Simulation summary

At the ωB97M-V//PBE0-D3(BJ) level, the gas-phase reaction Ru(EtCp)Et(CO)2 + SiH4 → Ru(EtCp)H(CO)2 + SiH3Et (remark: not checked against measurements; oxidative addition wasn't searched) shows an activation enthalpy at 298 K (one step, from separated reactants) of 298.1 kJ/mol, a Gibbs energy of activation at 298 K and 1 bar (one step, from separated reactants) of 344 kJ/mol, a Gibbs energy of activation at 500 K and 1 bar (one step, from separated reactants) of 375 kJ/mol and a Gibbs energy of activation at 700 K and 1 bar (one step, from separated reactants) of 405 kJ/mol.

According to optB88-vdW//rev-vdW-DF2, the reaction Ir(EtCp)(chd)* + O* → Ir(EtCp)* + cyclo[CH(O)CHCH2CH2CHCH]* on Ir(111) (chd: 1,3-cyclohexadiene) (remark: this method puts whole depositions too far uphill) has a reaction energy (each species adsorbed separately) of -2.43 eV.

At the r²SCAN level, interfacial S in the Cu(111)/SiO2(0001) coincidence interface (crystalline SiO2, α-quartz structure, O-terminated) (Γ = 1/0.66 atoms/nm², 4:1 interface supercell, twisted by 0°, SiO2 lattice strained 2.8% and 2.8%) (remark: not checked against measurements; an idealized interface, with no sites tried inside the SiO2; the conductor would break within itself first; the bare oxygen-rich face may have a lower form) shows a free-surface segregation energy from a substitutional site in bulk Cu (negative if bound) (solute on the Cu fracture surface) of -2.80 eV.

According to GGA-PBEsol, Ti-alloyed polar Pca2₁ ZrO2 with Ti on 6.25% of cation sites (Zr30Ti2O64 SQS (one configuration), (111) film strained biaxially by +2%, collective polarization reversal, o-t-o path) (remark: not checked against measurements) has a switching barrier of 32.0 meV per formula unit, an energy of the reversed state relative to the start, with the dopants left in place of 7.5 meV per formula unit and a spontaneous polarization (half the charge switched along c) of 46.2 μC/cm².